DFT results

Calculations on V3Mo2 [R-3m] (-1.5% uniaxial strain along [11-20]) with PET-OMat-S (machine-learned potential) yield an energy relative to the unstrained cell of 1.003 meV/atom and a uniaxial stress, positive in tension of -1.601 GPa.
With r²SCAN, we obtain for PtCu [C2] (-1.2% biaxial strain in the (100) plane) an energy relative to the unstrained cell of 4.842 meV/atom and a mean in-plane stress, positive in tension of -4.703 GPa.